Compound, Space group, Functional, Nearest neighbours (P–O) [Å], Nearest neighbours (Sb–O) [Å]
Sb2P5O16, Pc, DFT (r2SCAN), 1.46, 2.06